Simulation summary

compound  symmetry  system  theory  remark  result
NbCo2B2  I4/mmm  -  PET-OMat-S (machine-learned potential)  -  lowest optical-branch frequency at the BZ center (negative for an imaginary mode) 175.3 cm-1
ZrPt2S2Se4  P3m1  -  rev-vdW-DF2  doubtful: it includes the strain energy of another functional's geometry  enthalpy of formation -0.78 eV atom⁻¹
B19 WIr  -  -0.75% biaxial strain in the (100) plane  MS1  -  DOS near EF (about ±0.2 eV) 0.572 states/eV per atom; average Fermi velocity 6.121 10⁵ m/s; strain-induced change in total energy 4.022 meV atom⁻¹; average in-plane stress (tensile positive) -5.946 GPa
gallium niobate  F-43m  on the lattice of AlNbO4  MS2  -  computed VBM–CBM gap 5.48 eV
Zr4TeSe3  I4mm  -  DFT (PBEsol)  -  enthalpy of formation -1.20 eV atom⁻¹
Ba3InO  Pm-3m  +3% biaxial strain in the (001) plane  SevenNet-l3i5 (machine-learned potential)  -  strain-induced change in total energy 8.351 meV atom⁻¹; average in-plane stress (tensile positive) 1.222 GPa
Co2In2Ge  P-3m1  -  DFT (r2SCAN)  -  D_calc 8.796 g/cm^3; average nearest-neighbor distance ⟨dNN⟩ 2.516 Å; lattice parameter a 4.074 Å; lattice constant c 5.517 Å; average distance from the In site to its 11 nearest neighbors 2.844 Å
Hf3Zn2In  P4/mmm  -0.5% uniaxial strain along [001]  DFT (r2SCAN)  -  lowest optical-branch frequency at the BZ center (negative for an imaginary mode) 63.97 cm-1
Pd5Au2Cu  I4/mmm  -  SevenNet-0 (machine-learned potential)  -  B0 163 GPa
MoNiAl  P-6m2  -  DFT (PBEsol)  without LO-TO splitting  highest optical phonon frequency at Γ 381 cm-1
Be2Zn3CdS4Te2  P1  -  DFT (PBEsol)  -  average high-frequency dielectric constant 6.993; isotropically averaged refractive index n(λ → ∞) 2.644
Fr6Te2SeS  P3  -  DFT (r2SCAN)  -  computed VBM–CBM gap 1.78 eV